| formula | space group | case | functional | remark | result |
|---|---|---|---|---|---|
| gas-phase dissociative ionization e⁻ + Rh(hfac)(C2H4)2 → Rh(C2H4)2 + hfac⁺ (rearranged) + 2 e⁻ | - | hfac: hexafluoroacetylacetonato | PBE0-D3(BJ)//ωB97X-D3(BJ) | not checked against measurements | thermochemical threshold at 0 K 14.05 eV |
| the gas-phase ion-pair formation e⁻ + WCp(CO)(NO) → WCp(CO)⁺ + NO⁻ + e⁻ | - | - | B2GP-PLYP-D3(BJ)//ωB97X-D3(BJ) | not checked against measurements; a ground state's spin is unsure | thermochemical threshold at 0 K 10.90 eV |
| TiO$_2$ (anatase, 16 f.u.) with Ti partially replaced by 1 Sc and 1 Ta | - | lowest arrangement found, stress-free, space group Pmm2 | r²SCAN+rVV10 | not checked against measurements | effective CN of Sc atoms 5.9; max. Sc displacement from ideal site 0.00 angstrom; mean Ta–X distance (X = bonded atom) 1.963 angstrom; shortest Ta–ligand distance 1.915 angstrom; effective CN of Ta atoms 5.9; max. Ta displacement from ideal site 0.04 angstrom |
| HfOsP | P$\bar{6}$2m, #189 | r2SCAN structure | LAK + Boltzmann transport with a constant mean free path | not checked against measurements | transverse orbital magnetoresistance Δρ/ρ at Bλ = 100 T nm (averaged over three axes) 2.6 %; transverse orbital magnetoresistance Δρ/ρ at Bλ = 1000 T nm (averaged over three axes) 58 %; longitudinal orbital MR (three-axis average, field × mean free path = 100 T nm) 1.3 %; longitudinal orbital MR (three-axis average, field × mean free path = 1000 T nm) 26 % |
| regular Al-O bonding site near the all-amorphous interface of HfO$_2$ on Al$_2$O$_3$ | - | 0.3 Å into the amorphous Al2O3 from interface 2, total charge 0, reaction: Al-O + H2O → Al-OH + H-O | HISS + transition-state theory with a kT/h prefactor | one path at one site in one model; not checked against measurements | log10(k$_{forward}$ [s⁻¹]), ZPE included, at 125 °C 4.3; log10(k$_{forward}$ [s⁻¹]), ZPE included, at 400 °C 8.1 |
| diamond cubic Si | Fd-3m | Pt on Si's site next to interstitial H, net spin 0 μB at charge +1 and 1 μB at charge 0 | DFT-r2SCAN | other motions may carry the capture; such barriers missed their lab check, and real ones can be far lower | hole capture barrier from Marcus theory (initial charge state 0) 0.01 eV |
| bixbyite In$_2$O$_3$ | Ia$\bar{3}$, #206 | sulfur dopant on an oxygen site, charge +3, spin 1/2, about C1 symmetry, nucleus: In with 6 O at 2.11 to 2.22 Å, 4.84 Å from the atom with the most spin | r²SCAN on HSE06 geometries | this charge is never the stable one; the isotropic part lacks core polarization | Fermi contact hyperfine parameter a of ¹¹⁵In -84.8 MHz; axial hyperfine parameter b for indium-115 (with A∥ = a + 2b) 2.91 MHz |
| reaction TaHCl$_2$(g) + e⁻ → TaCl$_2$⁺(g) + H⁻(g) + e⁻ | - | - | B2GP-PLYP-D3(BJ)//ωB97X-D3(BJ) | not checked against measurements | thermochemical threshold at 0 K 10.21 eV |